compound & space group & method & result \\
\hline
Pd2NiMg3 & P4/mmm, No. 123 & r2SCAN & mean Bader basin volume (Mg) 5.5 Å³; mean Bader basin volume (Ni) 22.9 Å³; mean Bader basin volume (Pd) 25.5 Å³ \\
IrCoNbMg & F-43m, No. 216 & r2SCAN & mean Bader basin volume (Mg) 4.9 Å³; mean Bader basin volume (Nb) 13.6 Å³; mean Bader basin volume (Co) 15.3 Å³; mean Bader basin volume (Ir) 25.6 Å³ \\
Fe2WB & Cmcm, No. 63 & r2SCAN & mean Bader basin volume (W) 14.0 Å³; mean Bader basin volume (Fe) 10.0 Å³; mean Bader basin volume (B) 8.5 Å³ \\
Zn3Ni2Zr2 & C2/m, No. 12 & r2SCAN & mean Bader basin volume (Zr) 14.8 Å³; mean Bader basin volume (Ni) 15.9 Å³; mean Bader basin volume (Zn) 15.3 Å³ \\
AgCN4H4 & P-1, No. 2 & r2SCAN+rVV10 & mean Bader basin volume (Ag) 19.5 Å³; mean Bader basin volume (C) 7.3 Å³; mean Bader basin volume (N) 12.5 Å³; mean Bader basin volume (H) 4.1 Å³ \\
Pd14FeW & P4/mmm, No. 123 & r2SCAN & mean Bader basin volume (W) 13.5 Å³; mean Bader basin volume (Fe) 10.6 Å³; mean Bader basin volume (Pd) 15.2 Å³ \\
InAg2Ce & Fm-3m, No. 225 & r2SCAN & mean Bader basin volume (Ce) 20.9 Å³; mean Bader basin volume (Ag) 22.9 Å³; mean Bader basin volume (In) 24.1 Å³ \\
Y3Ag2Ga4 & C2/m & r2SCAN & mean Bader basin volume (Y) 16.3 Å³; mean Bader basin volume (Ag) 24.9 Å³; mean Bader basin volume (Ga) 22.2 Å³ \\
FeLiNaI5 & C2/c, No. 15 & r2SCAN+U+rVV10 & mean Bader basin volume (Na) 12.1 Å³; mean Bader basin volume (Li) 4.3 Å³; mean Bader basin volume (Fe) 14.2 Å³; mean Bader basin volume (I) 52.5 Å³ \\
Au2CuAl & C2/m & r2SCAN & mean Bader basin volume (Au) 21.1 Å³; mean Bader basin volume (Cu) 11.7 Å³; mean Bader basin volume (Al) 6.6 Å³ \\
ordered NbTe1.5S0.5 & P3m1, No. 156 & r2SCAN+rVV10 & mean Bader basin volume (Nb) 15.2 Å³; mean Bader basin volume (Te) 32.7 Å³; mean Bader basin volume (S) 25.2 Å³ \\
Sr2SnS5 & P21212 & r2SCAN & mean Bader basin volume (Sr) 18.3 Å³; mean Bader basin volume (Sn) 16.9 Å³; mean Bader basin volume (S) 28.0 Å³ \\
Na2VF5 & C2/c & r2SCAN+U & mean Bader basin volume (Na) 8.5 Å³; mean Bader basin volume (V) 7.8 Å³; mean Bader basin volume (F) 16.0 Å³ \\
Nb3Ba7O15 & P1, No. 1 & r2SCAN & mean Bader basin volume (Ba) 23.6 Å³; mean Bader basin volume (Nb) 9.4 Å³; mean Bader basin volume (O) 14.9 Å³ \\
Co2N (dicobalt nitride) & P-31m, No. 162 & r2SCAN & mean Bader basin volume (Co) 9.6 Å³; mean Bader basin volume (N) 7.8 Å³ \\
Al3NiTi3Si2 & P-62m, No. 189 & r2SCAN & mean Bader basin volume (Ti) 10.9 Å³; mean Bader basin volume (Ni) 24.6 Å³; mean Bader basin volume (Al) 7.8 Å³; mean Bader basin volume (Si) 25.1 Å³ \\